DFT results

At the scalar-relativistic r²SCAN level, an isolated neutral Kr–Nb atom pair (spin-polarized (unrestricted), lowest state found) shows a Nα − Nβ at R = 0.7 Å of 3, a Nα − Nβ at R = 0.8 Å of 3, a Nα − Nβ at R = 0.9 Å of 3, a Nα − Nβ at R = 1 Å of 3, a Nα − Nβ at R = 1.1 Å of 1 and a Nα − Nβ at R = 1.2 Å of 1.

At the PBEsol level, perovskite-phase CaTiO3 with Nb occupying 1 of the Ti sites and N occupying 1 of the O sites in 8 formula units (lowest-energy configuration found, zero stress, space group P1, pseudocubic axes with a ≤ b ≤ c) (remark: not checked against measurements; functionals disagree on how polar it is; includes local shifts around the defects) shows a mean polar off-centring of titanium along the a axis of 0.029 Å, an average Ti polar off-centering along b of 0.038 Å and an average polar displacement of Ti along c of 0.067 Å.

According to PBEsol, polar o-ZrO2 co-doped on the cation sublattice with In (3.12%) and Nb (3.12%) (cell relaxed to zero stress, single Zr30InNbO64 SQS, all units switched together via the tetragonal structure) (remark: the same calculation in r2SCAN+rVV10 missed its lab check; real films switch at far lower fields) has an intrinsic coercive field for forward switching, from the steepest slope of the energy path of 10.1 MV/cm and a theoretical intrinsic coercivity from the steepest slope of the polarization-reversal path, backward of 10.3 MV/cm.

At the LAK on r²SCAN geometries level, a Ga atom (neighbours O at 1.82, 1.83, 1.84 and 1.96 Å; nearest metal Ga at 2.79 Å; 2.94 Å from the defect) at interstitial H (charge 0; as unbonded H; nearest metals Ga at 2.4 Å, Ga at 2.7 Å, Ga at 2.8 Å, Ga at 2.9 Å and Ga at 3.0 Å) in glassy Ga2O3 (remark: a learned potential made the glass; this form is never the stable one in HSE06) shows a s-like net spin within the atom's PAW radius of -0.001 electrons, a p-electron spin moment of the atom within its PAW sphere of -0.001 electrons and a l = 2 spin population in the atom's PAW augmentation sphere of 0.000 electrons.

At the r²SCAN-D4/SMD//B3LYP-D4 level, Al–O bond cleavage by F⁻ in the aluminum silicate cluster model Al(OH)2(H2O)-OSi(OH)3 in aqueous solution (3 additional explicit H₂O, etchant at 1 mol L⁻¹, path starting with binding of the new group at the metal center) (remark: this method missed its lab check; the change with temperature is unreliable; the metal has fewer neighbors than in many solids, so may react far more easily than its film; the metal may hold too few waters; ωB97M-V's barriers on metals are below measured ones; forms with a further bridge, which can be much lower, were left out) shows a decadic logarithm of the Eyring–Polanyi rate per bond in s⁻¹ at 80 °C with etchant at 1 mol dm⁻³ of 4.6.

According to ωB97X-D3(BJ), gaseous Rh(MeCp)(C2H4)2 (name: bis(ethylene)(methylcyclopentadienyl)rhodium) has a zero-point energy correction of 6.075 eV.

According to r2SCAN, interstitial F in diamond-cubic Ge (Fd-3m) has a Q_Bader(F), q = +1 of -0.79 e and a Q_Bader(F), q = -1 of -0.84 e.

At the PBEsol ΔSCF on r²SCAN geometries level, N on O's site in InGaZnO4 (P2/m) (Ga and Zn ordered in rows, charge -1, on the O site with 2 Ga at 1.90 Å and 2 Zn at 1.99 to 2.34 Å, atom: Ga with 1 N at 1.87 Å and 4 O at 1.90 to 2.34 Å, 1.9 Å from the defect) (remark: such values missed their lab check, which had only other elements) shows a Ga 2p core-level binding energy shift from the defect-free crystal of -0.76 eV.